DFT results

Within r2SCAN, Zr2V2C3 (space group C2/m) is found to have a volume-normalised absorption cross-section of a small spherical particle in water over 400–700 nm of 16 μm²/μm³ and a volume-normalised absorption cross-section of a small spherical particle in water over 700–1350 nm of 5.7 μm²/μm³.

Y3MgN (space group Pm-3m) was studied in r2SCAN, where its volume-normalised absorption cross-section of a small spherical particle in water over 400–700 nm equals 16 μm²/μm³ and its volume-normalised absorption cross-section of a small spherical particle in water over 700–1350 nm equals 7.2 μm²/μm³.

HfAu2Zn (space group P4/mmm) was studied in r2SCAN, where its volume-normalised absorption cross-section of a small spherical particle in water over 400–700 nm equals 23 μm²/μm³ and its volume-normalised absorption cross-section of a small spherical particle in water over 700–1350 nm equals 3.9 μm²/μm³.

Within r2SCAN, Sc4Pd2Cu3 (space group C2/m) is found to have a volume-normalised absorption cross-section of a small spherical particle in water over 400–700 nm of 22 μm²/μm³ and a volume-normalised absorption cross-section of a small spherical particle in water over 700–1350 nm of 7.2 μm²/μm³.

Within r2SCAN, Y4Pd12Si (space group Im-3m) is found to have a volume-normalised absorption cross-section of a small spherical particle in water over 400–700 nm of 13 μm²/μm³ and a volume-normalised absorption cross-section of a small spherical particle in water over 700–1350 nm of 4.6 μm²/μm³.

Within r2SCAN, ScOs2 (space group P6_3/mmc) is found to have a volume-normalised absorption cross-section of a small spherical particle in water over 400–700 nm of 11 μm²/μm³ and a volume-normalised absorption cross-section of a small spherical particle in water over 700–1350 nm of 3.6 μm²/μm³.

Within r2SCAN, Zr2TiIr3 (space group Immm) is found to have a volume-normalised absorption cross-section of a small spherical particle in water over 400–700 nm of 9.4 μm²/μm³ and a volume-normalised absorption cross-section of a small spherical particle in water over 700–1350 nm of 4.1 μm²/μm³.

Within r2SCAN, Mg3RuPd2Sn3 (space group P-62m) is found to have a volume-normalised absorption cross-section of a small spherical particle in water over 400–700 nm of 16 μm²/μm³ and a volume-normalised absorption cross-section of a small spherical particle in water over 700–1350 nm of 5.7 μm²/μm³.

Within r2SCAN+rVV10, Nb2PtSe4S2 (space group C2/m) is found to have a volume-normalised absorption cross-section of a small spherical particle in water over 400–700 nm of 7.9 μm²/μm³ and a volume-normalised absorption cross-section of a small spherical particle in water over 700–1350 nm of 5.1 μm²/μm³.

Hf2AuC (space group R-3m) was studied in r2SCAN, where its volume-normalised absorption cross-section of a small spherical particle in water over 400–700 nm equals 21 μm²/μm³ and its volume-normalised absorption cross-section of a small spherical particle in water over 700–1350 nm equals 4.7 μm²/μm³.

CaYIn2 (space group P4/mmm) was studied in r2SCAN, where its volume-normalised absorption cross-section of a small spherical particle in water over 400–700 nm equals 15 μm²/μm³ and its volume-normalised absorption cross-section of a small spherical particle in water over 700–1350 nm equals 5.4 μm²/μm³.

Sc4RuZnGa2 (space group R-3m) was studied in r2SCAN, where its volume-normalised absorption cross-section of a small spherical particle in water over 400–700 nm equals 13 μm²/μm³ and its volume-normalised absorption cross-section of a small spherical particle in water over 700–1350 nm equals 6.1 μm²/μm³.

Ba2ZnBi5 (space group I4mm) was studied in r2SCAN+rVV10, where its volume-normalised absorption cross-section of a small spherical particle in water over 400–700 nm equals 22 μm²/μm³ and its volume-normalised absorption cross-section of a small spherical particle in water over 700–1350 nm equals 4.5 μm²/μm³.

Pt2Te4Cl (space group R-3m) was studied in r2SCAN+rVV10, where its volume-normalised absorption cross-section of a small spherical particle in water over 400–700 nm equals 12 μm²/μm³ and its volume-normalised absorption cross-section of a small spherical particle in water over 700–1350 nm equals 4.2 μm²/μm³.

Within r2SCAN, ZrTiCSb (space group P-3m1) is found to have a volume-normalised absorption cross-section of a small spherical particle in water over 400–700 nm of 17 μm²/μm³ and a volume-normalised absorption cross-section of a small spherical particle in water over 700–1350 nm of 5.3 μm²/μm³.

Ta2GaAl (space group Cmcm) was studied in r2SCAN, where its volume-normalised absorption cross-section of a small spherical particle in water over 400–700 nm equals 12 μm²/μm³ and its volume-normalised absorption cross-section of a small spherical particle in water over 700–1350 nm equals 4.3 μm²/μm³.